Simulation summary

RPBE + a Boltzmann size-effect model gives V2B3 (Cmcm) (averaged over orientations, single crystal with fully diffuse surfaces) (remark: not checked against measurements; its bulk resistivity comes from a calculation that missed its lab check) a line resistivity at 295 K (5 nm CD, aspect ratio 1) of 35.4 uOhm cm, a line resistivity at 295 K (10 nm CD, aspect ratio 1) of 24.4 uOhm cm, a line resistivity at 295 K (20 nm CD, aspect ratio 1) of 18.8 uOhm cm and a line resistivity at 295 K (50 nm CD, aspect ratio 1) of 15.7 uOhm cm.